First-principles data

| Compound | Case | Method | Remark | Result |
|---|---|---|---|---|
| bare (0001)-oriented slab of hexagonal La2O3 | C atom (bonded to O and 2 C) of intact adsorbed hexafluoroacetylacetone (enol), coverage = 0.83/nm2 | r²SCAN ΔSCF on r²SCAN+rVV10 geometries | not checked against measurements | initial-state part of the C 1s shift (relative to C bonded to O and 2 C in gaseous Hhfac, 1.31, 1.36 and 1.52 Å from its heavy neighbours) -1.58 eV |
| Ir(111) with one fcc-bound O atom per four top-layer Ir atoms (2×2 periodicity) | C atom (bonded to 3 H and C) of intact adsorbed HNEtMe, coverage = 0.98/nm2 | r²SCAN ΔSCF on r²SCAN+rVV10 geometries | not checked against measurements | initial-state part of the C 1s shift (relative to C bonded to 3 H and C in gaseous HNEtMe, after adding the adsorbate-free surface's work function) 1.69 eV |